Calculated properties

According to B3LYP-D4/C-PCM, the first intermediate in the aqueous cleavage of the Si-N bond of Si(NH2)F2-NHSiH3 (a cluster model of silicon nitride) by two HF (3 further explicit waters, etchant at 1 mol/L, its parts already together, associative path; at this point: adduct) has a Si-N distance (bond to the leaving group) of 1.722 Å.

According to B3LYP-D4/C-PCM, the first intermediate in the aqueous cleavage of the Si-N bond of Si(NH2)(OH)2-N(SiH3)2 (a cluster model of silicon nitride) by HF2⁻ with NH4⁺ (3 further explicit waters, etchant at 1 mol/L, its parts already together, associative path; at this point: adduct) has a Si-N distance (bond to the leaving group) of 1.754 Å, a Si-F distance (new bond) of 1.732 Å and an angle between the new bond and the bond to the leaving group of 92 degrees.

According to B3LYP-D4/C-PCM, the first intermediate in the aqueous cleavage of the Si-N bond of Si(CH3)(NH2)2-NHSiH3 (a cluster model of SiCN) by H3PO4 with H3O⁺ (3 further explicit waters, etchant at 1 mol/L, its parts already together, associative path; at this point: adduct) has a Si-N distance (bond to the leaving group) of 1.721 Å, a Si-O distance (new bond) of 1.703 Å and an angle between the new bond and the bond to the leaving group of 120 degrees.

According to B3LYP-D4/C-PCM, the fourth transition state in the aqueous cleavage of the Si-N bond of SiF3-N(SiH3)2 (a cluster model of silicon nitride) by F⁻ (2 further explicit waters, etchant at 1 mol/L, associative path; at this point: Si-N breaks) has a Si-N distance (bond to the leaving group) of 2.585 Å and a magnitude of the imaginary frequency of 81 cm-1.

At the B3LYP-D4/C-PCM level, INT1 for H3PO4-aided hydrolysis of the Si–N bond in SiF3–NHSi(CH3)3 (SiCN cluster model) in water (3 further explicit waters, etchant at 1 mol/L, associative path; at this point: adduct) shows a Si-N distance (bond to the leaving group) of 1.712 Å, a Si-O distance (new bond) of 1.859 Å and an angle between the new bond and the bond to the leaving group of 90 degrees.

At the B3LYP-D4/C-PCM level, the SiF3-NHSiH3 cluster model of silicon nitride at the third transition state of Si–N cleavage by OH⁻(aq) (4 further explicit waters, etchant at 1 mol/L, associative path; at this point: H transfer) shows a Si-N distance (bond to the leaving group) of 1.998 Å and a magnitude of the imaginary frequency of 694 cm-1.

According to B3LYP-D4/C-PCM, the fourth transition state in the aqueous cleavage of the Si-N bond of SiF3-NHSiH3 (a cluster model of silicon nitride) by F⁻ (6 further explicit waters, etchant at 1 mol/L, associative path; at this point: 2 H transfers) has a Si-N distance (bond to the leaving group) of 1.968 Å and a magnitude of the imaginary frequency of 758 cm-1.